| crystal | space group | system | theory | result |
|---|---|---|---|---|
| Mg-Pd-Pt compound Mg$_{3}$Pd$_{2}$Pt | Cmmm, No. 65 | (010) surface plane | learned potential, on a structure that it relaxed and DFT didn't | C adsorption energy from a machine-learned potential (structure relaxed with the same potential) 3.34 eV; E$_{ads}$(CH$_{3}$) from MLIP relaxation 0.74 eV; adsorption energy difference E$_{ads}$(C) − E$_{ads}$(CH$_{3}$) from MLIP relaxations 2.61 eV |
| molybdenum iron phosphide (MoFeP$_{2}$) | P6$_{3}$/mmc, No. 194 | (0001) surface plane | learned potential, on a structure that it relaxed and DFT didn't | C adsorption energy from a machine-learned potential (structure relaxed with the same potential) 1.80 eV; O adsorption energy from a machine-learned potential (structure relaxed with the same potential) -0.71 eV; ΔE$_{ads}$(C*) − ΔE$_{ads}$(O*) (MLFF energies, MLFF-optimised structures) 2.51 eV |
| TbCo2Si2 | I4/mmm | (001) facet | PET-MAD, on a structure that it relaxed and DFT didn't | C adsorption energy from a machine-learned potential (structure relaxed with the same potential) 1.74 eV; E$_{ads}$(CH$_{3}$) from MLIP relaxation -0.34 eV; adsorption energy difference E$_{ads}$(C) − E$_{ads}$(CH$_{3}$) from MLIP relaxations 2.07 eV |
| yttrium iridium boride (YIr$_{2}$B$_{2}$) | Fddd, No. 70 | (111) surface plane | PET-MAD, on a structure that it relaxed and DFT didn't | C adsorption energy from a machine-learned potential (structure relaxed with the same potential) 2.01 eV |
| Rh-Zn-Ga compound RhZnGa | Fdd2, No. 43 | (010) surface plane | PET-MAD, on a structure that it relaxed and DFT didn't | C adsorption energy from a machine-learned potential (structure relaxed with the same potential) 2.86 eV; E$_{ads}$(CH$_{3}$) from MLIP relaxation 0.57 eV; adsorption energy difference E$_{ads}$(C) − E$_{ads}$(CH$_{3}$) from MLIP relaxations 2.29 eV |
| neodymium lutetium nickel carbide (NdLuNi$_{2}$C$_{4}$) | Amm2, No. 38 | (100) surface plane | PET-MAD, on a structure that it relaxed and DFT didn't | C adsorption energy from a machine-learned potential (structure relaxed with the same potential) 1.95 eV |
| half-Heusler NiSbTi(110) slab | - | - | PET-MAD, on a structure that it relaxed and DFT didn't | C adsorption energy from a machine-learned potential (structure relaxed with the same potential) 2.63 eV; E$_{ads}$(CO) from MLIP relaxation -1.97 eV; adsorption energy difference E$_{ads}$(C) − E$_{ads}$(CO) from MLIP relaxations 4.60 eV |
| L12 Pd3Sn | Pm-3m | (111) surface | learned potential, on a structure that it relaxed and DFT didn't | C adsorption energy from a machine-learned potential (structure relaxed with the same potential) 3.55 eV; E$_{ads}$(CH$_{3}$) from MLIP relaxation 0.79 eV; adsorption energy difference E$_{ads}$(C) − E$_{ads}$(CH$_{3}$) from MLIP relaxations 2.77 eV |
| Sc-Ir compound ScIr$_{2}$ | P6$_{3}$/mmc, No. 194 | (10$\bar{1}$2) surface plane | PET-MAD, on a structure that it relaxed and DFT didn't | C adsorption energy from a machine-learned potential (structure relaxed with the same potential) 1.38 eV |
| actinium gold antimonide (AcAuSb) | P6$_{3}$/mmc, No. 194 | (0001) surface plane | PET-MAD, on a structure that it relaxed and DFT didn't | C adsorption energy from a machine-learned potential (structure relaxed with the same potential) 2.63 eV; E$_{ads}$(CO) from MLIP relaxation -1.99 eV; adsorption energy difference E$_{ads}$(C) − E$_{ads}$(CO) from MLIP relaxations 4.62 eV |
| Pd4PtSnP | P4/mmm | (111) surface | learned potential, on a structure that it relaxed and DFT didn't | C adsorption energy from a machine-learned potential (structure relaxed with the same potential) 2.14 eV; E$_{ads}$(CH$_{3}$) from MLIP relaxation -0.19 eV; adsorption energy difference E$_{ads}$(C) − E$_{ads}$(CH$_{3}$) from MLIP relaxations 2.33 eV |
| P$_{3}$Rh$_{4}$Te$_{5}$(10$\bar{1}$1) slab | R3, No. 146 | - | PET-MAD, on a structure that it relaxed and DFT didn't | C adsorption energy from a machine-learned potential (structure relaxed with the same potential) 3.56 eV; E$_{ads}$(CH$_{3}$) from MLIP relaxation -0.33 eV; adsorption energy difference E$_{ads}$(C) − E$_{ads}$(CH$_{3}$) from MLIP relaxations 3.88 eV |
| half-Heusler NiSbZn(111) slab | - | - | learned potential, on a structure that it relaxed and DFT didn't | C adsorption energy from a machine-learned potential (structure relaxed with the same potential) 3.96 eV; E$_{ads}$(CH$_{3}$) from MLIP relaxation 0.49 eV; adsorption energy difference E$_{ads}$(C) − E$_{ads}$(CH$_{3}$) from MLIP relaxations 3.46 eV |
| PdAsTe | P213 | (100) surface | learned potential, on a structure that it relaxed and DFT didn't | C adsorption energy from a machine-learned potential (structure relaxed with the same potential) 4.04 eV; E$_{ads}$(CH$_{3}$) from MLIP relaxation 0.33 eV; adsorption energy difference E$_{ads}$(C) − E$_{ads}$(CH$_{3}$) from MLIP relaxations 3.71 eV |
| MoNiP | P-62m | (11-21) surface | learned potential, on a structure that it relaxed and DFT didn't | C adsorption energy from a machine-learned potential (structure relaxed with the same potential) 1.62 eV; O adsorption energy from a machine-learned potential (structure relaxed with the same potential) -1.10 eV; ΔE$_{ads}$(C*) − ΔE$_{ads}$(O*) (MLFF energies, MLFF-optimised structures) 2.72 eV |
| iron thallium arsenide (Fe$_{2}$TlAs$_{2}$) | Cmcm, No. 63 | (010) surface plane | learned potential, on a structure that it relaxed and DFT didn't | C adsorption energy from a machine-learned potential (structure relaxed with the same potential) 2.66 eV; O adsorption energy from a machine-learned potential (structure relaxed with the same potential) 1.28 eV; ΔE$_{ads}$(C*) − ΔE$_{ads}$(O*) (MLFF energies, MLFF-optimised structures) 1.38 eV |